With r2SCAN+rVV10, we obtain for C$_{7}$H$_{4}$N$_{3}$OTl (P2$_{1}$/c) a hole effective mass at 28° from the a* axis of 3.2 mₑ, an effective mass of holes at an angle of 17° to [10$\bar{1}$] of 5.4 mₑ and a hole effective mass along the b axis of 7.8 mₑ.

With r2SCAN+U, we obtain for MnNaKO$_{2}$ (Cccm) a hole effective mass along the c axis of 9.5 mₑ and a hole effective mass along the a axis of 15 mₑ.

With r2SCAN+rVV10, we obtain for In$_{3}$BiS$_{6}$ (P2$_{1}$/m) a hole effective mass at 5 degrees from the direction perpendicular to the ab plane of 1.6 mₑ, a hole effective mass along the b axis of 2.5 mₑ and a m* of holes at 5° from the a-axis of 2.6 mₑ.

With r2SCAN meta-GGA, we obtain for Mg$_{3}$Ca$_{2}$H$_{10}$ (C2/m) a hole effective mass at 4° from the c axis of 0.61 mₑ, a hole effective mass along the b axis of 1.3 mₑ and a hole effective mass at 4° from the a* axis of 1.8 mₑ.